## Al6P3As2Sb in Pm, substitutional Pb impurity at the Al site (site 6 of 6), 1 out of 12
PBEsol results
remark: doubtful
net spin moment of the cell: 0.333 μB
largest spin moment on one atom: 0.036 μB

## ordered Mg0.25Cd0.5Zn0.25O in C2/m
MACE-MPA-0 (machine-learned potential) results
bulk modulus: 138 GPa

## Ca2ScMoO6 in C2/m, substitutional vanadium impurity at the Mo site, 1 out of 4
r2SCAN+D3(BJ) results
density of states within about 0.4 eV of the Fermi level: 0.226 states/eV per atom
spin polarisation near the Fermi level: 81.75 %
net spin moment of the cell: 3 μB
largest spin moment on one atom: 0.867 μB

## RaCrS2, (001) slab, around 9 Å in thickness, indices relative to the ordered structure's axes
HSE06 results
net moment: 1.00 μB per atom

## LaO3 in Cmcm
SevenNet-0 (machine-learned potential) results
shear modulus (Hill average): 25.44 GPa
Young's modulus (Hill average): 68.84 GPa
Poisson's ratio (Hill average): 0.353
longitudinal speed of sound in a polycrystal: 4.376 km/s
transverse speed of sound in a polycrystal: 2.087 km/s
elastic Debye temperature: 295.1 K

## HfZrSnSe6 in R3
HSE06+D3 results
computed smallest direct gap: 1.372 eV

## SrYPb6 in Fm-3m, neutral Sr-on-Pb antisite, 32-atom cell, from the pure elements
MACE-MPA-0 (machine-learned potential) results
defect formation energy: -0.22 eV

## InGa5S6 in P3m1, substitutional Al impurity at the In site, 1 out of 4
HSE06+D3(BJ) results
computed widest gap near the Fermi level: 2.143 eV
computed gap between filled and empty levels: 2.143 eV

## Ti2W2C3 in C2/m
SCAN+rVV10 results
density of states within about 0.2 eV of the Fermi level: 0.327 states/eV per atom

## Sr2ZrS2Te2 in I4/mmm
HSE06 results
volume: 29.7 Å³ per atom

## zinc blende aluminium antimonide
B3LYP results
computed widest gap near the Fermi level: 2.425 eV
computed gap between filled and empty levels: 2.425 eV
measured: band gap 1.58 eV (zincblende, 300 K)

## SrY2Ni4Ga2 in C2/m
MS-PBEl results
density of states within about 0.4 eV of the Fermi level: 0.639 states/eV per atom